Simulation summary

alpha-quartz silica (space group P3221, no. 154), interstitial Pt, charge +1, spin 1/2, about C2 symmetry, nucleus: O with 2 Si at 1.61 to 1.62 Å, 3.28 Å from the atom with the most spin, mean of 2 alike / PBEsol on HSE06 geometries / Fermi contact hyperfine coupling a_iso of ¹⁷O: -1.10 MHz / axial component of the ¹⁷O hyperfine tensor, (A∥ − A_iso)/2: -0.54 MHz / oxygen-17 quadrupole coupling constant (QCC): -5.27 MHz / site spin magnetisation (Voronoi-cell integration): 0.004 electrons
monoclinic hafnium oxide (space group P21/c, no. 14), C dopant on an O site complexed with a C dopant on an O site, charge +1, spin 1/2, on the O site with 3 Hf at a mean 2.08 Å and the O site with 3 Hf at a mean 2.08 Å, about C1 symmetry, nucleus: O with 4 Hf at 2.10 to 2.29 Å, 3.63 Å from the atom with the most spin / DD-PBE0 on HSE06 geometries / Fermi contact hyperfine coupling a_iso of ¹⁷O: -4.80 MHz / axial component of the ¹⁷O hyperfine tensor, (A∥ − A_iso)/2: -1.89 MHz / oxygen-17 quadrupole coupling constant (QCC): 0.73 MHz / site spin magnetisation (Voronoi-cell integration): 0.016 electrons